First-principles data

Compound	Symmetry	Functional	Result	experiment
NaSnN	No. 186	r2SCAN+rVV10	ρ_calc 5.01 g/cc; ΔE vs. competing phases -18 meV per atom; energy of cohesion 3.36 eV atom⁻¹	-
Ag₆CrCl₈	No. 139	r2SCAN meta-GGA	ρ_calc 4.84 g/cc; ΔE vs. competing phases 53 meV per atom; energy of cohesion 2.86 eV atom⁻¹	-
Pt₂ThO₆	No. 162	r2SCAN meta-GGA	ρ_calc 10.05 g/cc; ΔE vs. competing phases 53 meV per atom; energy of cohesion 5.58 eV atom⁻¹	-
As₂S₉	No. 155	r2SCAN+rVV10	ρ_calc 2.12 g/cc; ΔE vs. competing phases 81 meV per atom; energy of cohesion 3.07 eV atom⁻¹	-
Mn₁₁As₂O₁₆	No. 12	r2SCAN+U	ρ_calc 4.90 g/cc; ΔE vs. competing phases 65 meV per atom	-
Ni₁₅VSi₈O₃₂	No. 8	r2SCAN+U	ρ_calc 4.85 g/cc; ΔE vs. competing phases 12 meV per atom	-
CsZn₂ScS₄	No. 164	r2SCAN+rVV10	ρ_calc 4.04 g/cc; ΔE vs. competing phases 63 meV per atom; energy of cohesion 4.03 eV atom⁻¹	-
Cu₃Mg₂In₃Si₄S₁₆	No. 81	r2SCAN meta-GGA	ρ_calc 3.23 g/cc; ΔE vs. competing phases 16 meV per atom; energy of cohesion 3.99 eV atom⁻¹	-
ZrTaC₂	No. 166	DFT-LDA	ρ_calc 10.66 g/cc; ΔE vs. competing phases -18 meV per atom; density of states at the Fermi energy 0.28 per eV per atom	-
Ni2Au3Zn2Ga	P4/mmm	r2SCAN meta-GGA	ρ_calc 13.30 g/cc; ΔE vs. competing phases 29 meV per atom; energy of cohesion 3.39 eV atom⁻¹; density of states at the Fermi energy 0.37 per eV per atom	-
HfSnO₃	No. 148	r2SCAN meta-GGA	ρ_calc 6.37 g/cc; ΔE vs. competing phases 119 meV per atom; energy of cohesion 6.35 eV atom⁻¹	-
LiZn2BS4	Pmc21	r2SCAN meta-GGA	ρ_calc 3.32 g/cc; ΔE vs. competing phases 11 meV per atom; energy of cohesion 3.76 eV atom⁻¹	-
Lu₃YN₄	No. 194	r2SCAN meta-GGA	ρ_calc 8.71 g/cc; ΔE vs. competing phases 118 meV per atom; energy of cohesion 6.46 eV atom⁻¹	-
Ba12Sr5PtU6O36	P-1	HSE06 hybrid DFT	ρ_calc 6.97 g/cc; ΔE vs. competing phases 28 meV per atom	-
Bi₂O₂Se	No. 139	r2SCAN meta-GGA	ρ_calc 9.43 g/cc; ΔE vs. competing phases -49 meV per atom; energy of cohesion 3.60 eV atom⁻¹	-
Pt2TiO6	P42/mnm	r2SCAN+U	ρ_calc 9.16 g/cc; ΔE vs. competing phases 7 meV per atom	-
Cd₇GaP₁₆	No. 1	r2SCANh	ρ_calc 4.07 g/cc	-
Gd₂O₃	No. 167	r2SCAN meta-GGA	ρ_calc 7.87 g/cc; ΔE vs. competing phases 49 meV per atom; energy of cohesion 6.99 eV atom⁻¹	Gd2O3 (Ia-3): density = 7.4 g/cm³ (298 K)
YCuSb	P-6m2	r2SCAN meta-GGA	ρ_calc 6.92 g/cc; ΔE vs. competing phases 84 meV per atom; energy of cohesion 4.37 eV atom⁻¹; density of states at the Fermi energy 0.28 per eV per atom	-
WPt	No. 166	r2SCAN meta-GGA	ρ_calc 20.40 g/cc; ΔE vs. competing phases 244 meV per atom; energy of cohesion 6.84 eV atom⁻¹; density of states at the Fermi energy 0.82 per eV per atom	-
Ba₈La₄Cu₃O₆N₆	No. 71	r2SCAN meta-GGA	ρ_calc 6.27 g/cc; ΔE vs. competing phases 31 meV per atom; energy of cohesion 5.07 eV atom⁻¹; density of states at the Fermi energy 0.13 per eV per atom	-
CrNbN	P4/nmm	r2SCAN meta-GGA	ρ_calc 7.78 g/cc; ΔE vs. competing phases 70 meV per atom; energy of cohesion 5.73 eV atom⁻¹; density of states at the Fermi energy 0.41 per eV per atom	-
CaZr(PO₄)₂	No. 62	r2SCAN meta-GGA	ρ_calc 3.48 g/cc; ΔE vs. competing phases -17 meV per atom; energy of cohesion 6.18 eV atom⁻¹	-
MgBe₁₀C₄N₂	No. 166	r2SCAN meta-GGA	ρ_calc 2.66 g/cc; ΔE vs. competing phases 8 meV per atom; energy of cohesion 5.24 eV atom⁻¹	-